Simulation summary

We ran DFT (PBE) on the (010) surface of Co9Cu (space group Amm2) (18.8 Å film) and found that its average distance from each atom to its closest neighbor is 2.452 Å, its slab thickness between the outermost nuclei is 17.37 Å and its minimum distance between any two atoms is 2.394 Å.

When Hf2S3O (001) (space group P21, monoclinic) (19.7 Å thin film) is calculated with DFT (PBE), the average distance from each atom to its closest neighbor is 2.264 Å, the slab thickness between the outermost nuclei is 19.09 Å and the minimum distance between any two atoms is 1.977 Å.

We ran DFT (PBEsol) on antifluorite dimagnesium stannide (111) (space group Fm-3m, cubic) (7.8 Å thin film) and found that its average distance from each atom to its closest neighbor is 2.860 Å, its slab thickness between the outermost nuclei is 5.273 Å and its minimum distance between any two atoms is 2.813 Å.

When Al3P2As (010) (space group Imm2, orthorhombic) (17.8 Å thin film) is calculated with DFT (PBE), the average distance from each atom to its closest neighbor is 2.385 Å, the slab thickness between the outermost nuclei is 16.17 Å and the minimum distance between any two atoms is 2.344 Å.

When the (11-20) surface of Ga2Al3Sb5 (space group R3m) (6.6 Å film) is calculated with DFT (PBE), the average distance from each atom to its closest neighbor is 2.689 Å, the slab thickness between the outermost nuclei is 4.935 Å and the minimum distance between any two atoms is 2.674 Å.

When the (11-20) surface of Al2PSb (space group R3m) (6.2 Å film) is calculated with DFT (PBEsol), the average distance from each atom to its closest neighbor is 2.425 Å, the slab thickness between the outermost nuclei is 4.926 Å and the minimum distance between any two atoms is 2.321 Å.

When the (111) surface plane of W (wolfram) (7.3 Å thin film) is calculated with DFT (PBEsol), the average distance from each atom to its closest neighbor is 2.585 Å, the slab thickness between the outermost nuclei is 5.879 Å and the minimum distance between any two atoms is 2.516 Å.

We ran DFT (PBEsol) on InGaO3 (0001) (space group R-3, rhombohedral) (4.7 Å thin film) and found that its average distance from each atom to its closest neighbor is 1.994 Å, its slab thickness between the outermost nuclei is 3.039 Å and its minimum distance between any two atoms is 1.992 Å.